Simulation summary

Within r²SCAN, YHf2N3 (space group P-3m1) is found to have a computed energy band gap of 0.00 eV.